First-principles data

Pt₂Cu₃Ga₂ (space group R3m, No. 160) (uniaxial [0001] strain of -1.5%) was studied in r2SCAN, where its electronic DOS in a window of about ±0.2 eV centered on the Fermi energy equals 0.373 states/eV per atom, its total energy per atom referenced to zero strain equals 1.913 meV per atom and its uniaxial stress (+ tensile, − compressive) equals -3.104 GPa.
Zr2HgGa (space group P4/mmm) was studied in r2SCAN, where its electronic DOS in a window of about ±0.2 eV centered on the Fermi energy equals 0.700 states/eV per atom and its ⟨vF⟩ equals 4.310 10⁵ m/s.
ZrWSnS6 (space group Cm) was studied in OFR2 (remark: doubtful), where its electronic DOS in a window of about ±0.2 eV centered on the Fermi energy equals 0.360 states/eV per atom.
Within mBEEF, Cu5Al4 (space group I4/mmm) (-1% uniaxial strain along [100]) is found to have an electronic DOS in a window of about ±0.2 eV centered on the Fermi energy of 0.314 states/eV per atom.